DFT results

Crystal & Theory & Remark & Segregation energy relative to the most stable site in bulk Ru (negative = favourable) [eV] \\
\hline
F diffusion along the Σ7 (21-30)[0001] symmetric tilt grain boundary in hcp Ru & RPBE & the same calculation in r2SCAN missed its lab check & -2.00 \\